LaBi2O4Br [P4/mmm], -0.8% uniaxial strain along [100] by DD-r²SCANH => calculated band gap 2.6 eV
Mg$_{2}$Si$_{2}$P$_{3}$Sb [C2], on the lattice of Mg2Si2P3As by DD-r²SCANH => calculated band gap 1.6 eV
Co3Al2Ge2 [Immm], on the lattice of Co3Ga2Ge2 by HSE06 => calculated band gap 0.0 eV
BeCu2GeSe2S2 [C2] by SOGGA (remark: doubtful: the gap is so narrow that the bands may be crossed or inverted) => calculated band gap 0.1 eV
PtRh$_{3}$Mo$_{4}$ [Cmm2] by optPBE-vdW => calculated band gap 0.0 eV
GaAlMg$_{2}$As$_{2}$O$_{2}$ [Pc] by DD-r²SCANH => calculated band gap 2.4 eV
SnSrLi$_{2}$TeSe$_{3}$ [Cm] by HSE06 => calculated band gap 2.1 eV
GeC$_{2}$Si$_{5}$ [I$\bar{4}$] by HISS => calculated band gap 1.5 eV